First-principles data

With r2SCAN, we obtain for a random alloy of BaZr0.762Sn0.238O3 (Pm-3m) an alloy formation energy relative to the end members of -10.3 meV atom⁻¹, a ΔH_mix/[x(1 − x)] of -0.284 eV per shared site, a crystallographic density Dx of 6.41 g/cc and an excess volume over the linear Vegard interpolation between end members of 0.0 %. With r2SCAN with HSE06 band edges, we obtain for Al incorporated on the Ti sublattice (Al_Ti) in Sr₆TiO₈ (Fm3̄m) (remark: further charges may be stable) a number of unpaired electrons (q = 0) of 1 and a number of unpaired electrons (q = -1) of 0.00. Calculations on the (0001) surface of YNi4B (P6/mmm) (ending in YNi2 over 3 Ni and, on the other side, ending in 3 Ni over YB2) with r2SCAN yield an average surface energy of 2.04 J/m² and a mean direction-averaged surface stress (tensile positive) of 1.4 N/m. Calculations on a (1 1 0)-oriented B20 FeGe surface (P2₁3) (Ge termination above Ge and Fe) with r2SCAN yield a vertical relaxation of surface germanium (negative towards the centre of the slab) of 0.06 Å. Calculations on a random mixed crystal of ScₓBi₁₋ₓVO₄ (x = 0.5) (I4₁/amd) with r2SCAN yield an average volume per atom of 13.0 A^3/atom. Calculations on a (112̄0)-oriented ordered Hg₀.₂Cd₀.₈S surface (R3m) (HgCd₄S₅ termination above HgCd₄S₅, from the bulk band edges) with r2SCAN+rVV10 yield a CBM depth below vacuum of 5.15 eV. With HSE06, we obtain for a complex of B incorporated on the Si sublattice and B incorporated on the Si sublattice (B_Si–B_Si) in HfSiO₄ (I4₁/amd) (remark: the host may rearrange around B_Si–B_Si(+1); a lower state of B_Si–B_Si(+1) may be missing; the host may rearrange around B_Si–B_Si(0)) a metastable (0/+1) thermodynamic transition level above the valence band edge of 1.73 eV and a metastable (0/+1) thermodynamic transition level below the conduction band edge of 5.51 eV. With r2SCAN with HSE06 band edges, we obtain for Dy on Sn's site in Sn3GeO8 (Immm) (site 2a at 0 0 0, in the growth that favours it most) (remark: further charges may be stable) a formation energy ΔEf with the Fermi level at the center of the bandgap of 2.62 eV. With r2SCAN, we obtain for a (0 0 1)-oriented LuNi₂Si₂ surface (I4/mmm) (a half layer of Lu termination above Si) a vertical relaxation of surface lutetium (negative towards the centre of the slab) of -0.36 Å. With r2SCAN with HSE06 band edges, we obtain for Al incorporated on the Si sublattice (Al_Si) in Ba₃SiO₅ (I4/mcm) (remark: further charges may be stable) an emission linewidth at room temperature for electron capture by the 0 charge state of 0.48 eV. With r2SCAN, we obtain for Bi₅Cu₄S₁₀ (C2/m) a shortest Cu–S bond length of 2.28 Å and a shortest Bi–S bond length of 2.61 Å. With HSE06, we obtain for a complex of Te incorporated on the P sublattice and N incorporated on the P sublattice (Te_P–N_P) in GaP (remark: shallow levels aren't counted) a highest charge state in which the defect is stable of 1 e. Calculations on the Zn self-interstitial (Znᵢ) in ordered Cd₀.₂Zn₀.₈Se (R3m) (in the growth regime where the defect forms most readily) with r2SCAN with HSE06 band edges (remark: further charges may be stable) yield a formation energy E_f of the defect with charge +2 for a Fermi level at the top of the valence band of -0.79 eV and a formation energy E_f of the defect with charge 0 for a Fermi level at the top of the valence band of 2.81 eV. Calculations on a (101̄1)-oriented CaZrO₃ surface (R3̄c) (CaO termination above O, from the bulk band edges) with HSE06 yield an E_vac − E_VBM of 7.05 eV. With DD-RSH-CAM, we obtain for Li incorporated on the Zn sublattice (Li_Zn) in MgZnSeS (P3m1) a (−1/+1) thermodynamic transition level above the valence band edge of 0.90 eV and a (−1/+1) thermodynamic transition level below the conduction band edge of 2.75 eV. With r2SCAN, we obtain for the (010) surface of Sr3Zn3In (Cmcm) (ending in 2 Sr over Zn) a vertical relaxation of surface strontium (negative towards the centre of the slab) of -0.25 Å. Calculations on the vanadium self-interstitial in zircon-type ScVO₄ with r2SCAN with HSE06 band edges (remark: further charges may be stable) yield a ZPL energy for hole capture by the +2 charge state of 2.31 eV, a Franck-Condon shift dFC for capture of a hole by a center of charge +2 of 0.59 eV, an average vibrational quantum for hole capture by a center of charge +2 of 77 meV, a lower limit on the Huang–Rhys factor for hole capture by a center of charge +2 of 7.6, a classical nonradiative hole-trapping barrier (defect charge +2 before capture) of 1.25 eV and a PL band maximum ħω_max for radiative capture of a VBM hole in charge state +2 of 1.72 eV. Calculations on a random mixed crystal of (GaₓAl₁₋ₓ)₂O₃ (x = 0.104) (C2/m) with r2SCAN yield an average volume per atom of 9.5 A^3/atom. With r2SCAN+rVV10, we obtain for a (0 1 1)-oriented Sc₅Sb₄Te surface (Immm) (a half layer of Te termination above Sc) an azimuthally averaged tensile surface stress of 0.5 N/m. With r2SCAN+U, we obtain for the (1 1 0) surface plane of kosmochlor (NaCrSi₂O₆) (O termination above CrO) a local magnetic moment of the topmost Cr atoms of 2.31 μ_B. Calculations on a missing Al atom (v_Al) in ordered In₀.₅Al₀.₅P (P4̄m2) (in the growth regime where the defect forms most readily) with r2SCAN with HSE06 band edges yield a formation energy E_f of the defect with charge -3 for a Fermi level at the top of the valence band of 6.84 eV. With r2SCAN with HSE06 band edges, we obtain for a Te antisite on the Mg site (Te_Mg) in MgTeO₄ (P2/c) (μi fixed by the host's decomposition phases) (remark: further charges may be stable) a formation energy ΔEf with the Fermi level at the center of the bandgap of 0.91 eV. With HSE06, we obtain for a (0 2 1)-oriented YAl₇N₈ surface (Cm) (YAl₃N₄ termination above N, from the bulk band edges) a CBM depth below vacuum of 0.24 eV. Calculations on a complex of a missing Zn atom and N incorporated on the O sublattice (v_Zn–N_O) in InGaZnO₄ (P2/m) (chemically ordered alloy) with r2SCAN (remark: N_O–v_Zn(+3) can rearrange into a lower defect; the host may rearrange around N_O–v_Zn(+3); N_O–v_Zn(+2) can rearrange into a lower defect; the host may rearrange around N_O–v_Zn(+2); N_O–v_Zn can rearrange into a lower defect) yield a (+2/+3) thermodynamic transition level above the valence band edge of 0.65 eV.